First-principles data

| Formula | Symmetry | Theory | Calculated bandgap energy [eV] |
|---|---|---|---|
| cubic GaNbO4 | #216 | MS-B86bl | 5.44 |